First-principles data

GGA-PBEsol gives TiZr3O8 in No. 21 a calculated band-gap energy of 2.90 eV.

r²SCAN gives C15 Mo2Hf (+1% uniaxial strain along [110]) a calculated band-gap energy of 0.00 eV. In experiments on unstrained Mo2Hf (Laves), the band gap is 0 eV (a metal, no gap).

HSE06 gives Sn3TiS8 in No. 166 (+2% uniaxial strain along [11-20]) a calculated band-gap energy of 1.23 eV.

HSE06@PBE predicts that ReNa2Cl6 in R-3 (remark: not the ground state) has a calculated band-gap energy of 2.71 eV.